DFT results

| Formula | Symmetry | Case | expt. | Method | Remark | Result |
|---|---|---|---|---|---|---|
| gallium phosphide (GaP) | - | with the lattice vectors of AlP | unstrained GaP (zincblende, F-43m): smallest direct gap = 2.89 eV (0 K) | DFT-PBE | - | computed minimum vertical band gap 1.651 eV |
| aluminum nitride (AlN) | - | biaxial ε∥ = +1.5%, (0001) plane | unstrained AlN (P63mc): shear modulus = 127 GPa (ceramic); unstrained AlN (wurtzite, P63mc): Young's modulus = 300 GPa (ceramic), C11 = 410 GPa (300 K), C12 = 140 GPa (300 K) | DFT-PBEsol | - | hole conductivity effective mass (directional harmonic mean) 0.637 m_e; Hill shear modulus 116.8 GPa; Hill-averaged Young's modulus 289.4 GPa; elastic modulus C11 353.9 GPa; elastic modulus C12 116.3 GPa |
| TiWCN | P4/mmm, no. 123 | - | - | DFT-PBE | - | density of states within about 0.2 eV of the Fermi energy 0.473 states/eV per atom |
| omega-phase titanium | - | - | - | MEAM (force field) | - | frequency of the lowest Γ-point optical mode (negative values denote imaginary frequencies) 75.31 cm^-1 |
| ScInAl2N4 | R3m | - | - | DFT-PBEsol | - | V/N 10.1 Å³ per atom |
| In₃STe₂ | P3̄m1, no. 164 | - | - | PET-OMAD-S (machine-learned potential) | - | frequency of the lowest Γ-point optical mode (negative values denote imaginary frequencies) 59.25 cm^-1 |
| AlB2-type vanadium diboride | - | - | - | DFT-PBEsol | without LO-TO splitting | highest phonon wavenumber at q = 0 (without LO–TO splitting) 940 cm^-1 |
| CdCo₂Ge | Fm3̄m, no. 225 | - | - | DFT-PBEsol | - | density of states within about 0.2 eV of the Fermi energy 0.724 states/eV per atom; average band velocity magnitude at EF 2.957 10⁵ m/s; spin polarisation of the electronic states near the Fermi level 33.12 %; maximum spin magnetic moment on a single atom 0.300 μ_B |
| IrPtNiAl₃ | P4mm, no. 99 | - | - | DFT (LDA) | doubtful: it includes the strain energy of another functional's geometry | E_f -0.86 eV per atom |
| TiSi₃C₄ | P4̄m2, no. 115 | biaxial ε∥ = +2%, (001) plane | - | DFT-PBEsol | - | unit cell dimension a 3.188 angstrom; lattice constant c 8.827 angstrom; crystallographic density Dx 3.334 g/cm^3; mean nearest-neighbour distance 1.920 angstrom; shortest Si nearest-neighbour distance 1.902 angstrom; maximum first-shell Si–neighbour separation r_max 1.926 angstrom |
| Pt₂Al₃ | P3̄m1, no. 164 | - | - | PET-OMAD-S (machine-learned potential) | - | Hill shear modulus 76.87 GPa; Hill-averaged Young's modulus 197.3 GPa; elastic modulus C11 245.8 GPa; elastic modulus C12 105.1 GPa; elastic modulus C13 94.63 GPa; elastic modulus C33 285.3 GPa |
| ZrTaC₂ | P4/mmm, no. 123 | SL with (m, n) = (1, 1) | - | DFT-r2SCAN | - | phonon-induced electrical resistivity parallel to the basal plane at 300 K 22.79 μΩ·cm; e-ph resistivity at 300 K (I ∥ c) 16.73 μΩ·cm; electron-phonon coupling parameter 0.701; conduction-electron mean free path at 300 K 5.442 nm |
| magnesium oxide (MgO) | - | +3% [001]/[110] shear strain | - | DFT-PBEsol | - | electron effective mass m* 0.34 m_e |
| AlB2-type niobium diboride | - | - | Debye temperature = 701 K | PET-OMAD-S (machine-learned potential) | - | elastic modulus C44 219.6 GPa; highest zone-center phonon frequency of the computed cell 764.6 cm^-1; Hill-averaged Poisson ratio 0.207; polycrystalline longitudinal sound velocity 8.462 km s⁻¹; polycrystalline transverse sound velocity 5.145 km s⁻¹; Debye temperature from elastic wave velocities 810.2 K |
| Ti₃AlGe | Pm3̄m, no. 221 | - | - | DFT-PBEsol | - | V/N 19.8 Å³ per atom |
| MgZn₂O₃ | I4/mmm, no. 139 | - | - | DFT-PBEsol | - | unit cell dimension a 3.009 angstrom; lattice constant c 12.73 angstrom; crystallographic density Dx 5.854 g/cm^3; mean nearest-neighbour distance 2.117 angstrom; shortest O nearest-neighbour distance 2.109 angstrom; maximum first-shell O–neighbour separation r_max 2.131 angstrom |